Computed values

Crystal & Case & Functional & Remark & Lowest-energy charge state over the entire Si$_{0.75}$Ge$_{0.25}$ bandgap [e] \\
\hline
regular Si-Si bond adjacent to the SiO$_{2}$-on-relaxed-Si$_{0.75}$Ge$_{0.25}$(001) interface & z = 1.3 Å into Si$_{0.75}$Ge$_{0.25}$, with z = 0 at interface 2, site surrounded by 2 O and 2 Si nearest neighbours & HISS & one site in one model; shallow levels aren't counted & 0.00 \\
N on Si's site with added H near the interface of pseudomorphic Si0.75Ge0.25 on Si(001) & at a depth of 0.3 Å in the Si$_{0.75}$Ge$_{0.25}$ from interface 1 & DFT (r2SCAN) & one site in one model; shallow levels aren't counted; the passivant doesn't stay bonded at the defect & 0.00 \\
regular Si atom (as a self-trapping site) near the interface of HfO2/SiO2 on Si0.75Ge0.25(001) strained to Si & first SiO$_{2}$/a-HfO$_{2}$ interface (no. 2), 0.2 Å inside the HfO$_{2}$, site coordination 4 O & HISS & one site in one model; shallow levels aren't counted & 0.00 \\